First-principles data

RPBE//rev-vdW-DF2 run on decomposition of surface-bound CCCC to 2 surface-bound C2 fragments on the Ir(211) facet finished: energy barrier for the surface reaction from the adsorbed initial state = 0.75 eV